compound	space group	theory	elastic Debye temperature θD [K]
In4AlAs2Sb3	Imm2, #44	SOGGA	220.1
MgNb2C	R3m, #160	r2SCAN	466.4
Ba5Bi2OS	P4/mmm, #123	PBEsol	189.7
RuPd3Pt2Si3	Amm2, #38	HSE06	307.9